Computed values

DFT (r2SCAN) predicts that an O atom (bonded to 1 In and 2 Zn; 2.08 Å from the defect) at an O vacancy (charge 0; the missing O was bonded to 2 In and 1 Zn; nearest metals In at 1.5 Å, In at 1.9 Å, Zn at 2.1 Å, Zn at 3.6 Å and In at 3.6 Å) in amorphous In-Zn-O with In:Zn = 2:1 (remark: such values missed their lab check; a learned potential made the glass; includes a lasting rearrangement of the glass) has a ¹⁷O quadrupole coupling constant (C_Q) of 4.65 MHz and an electric field gradient asymmetry parameter of 0.49. DD-PBE0 gives F on O's site in amorphous In-Ga-Zn oxide (In:Ga:Zn = 1:1:2) (Fermi level at the conduction band minimum, against ½F2 and ½O2) (remark: a learned potential made the glass; not checked against measurements) a site-to-site variation (standard deviation) of ΔH_f for the defect with charge +1 of 0.30 eV.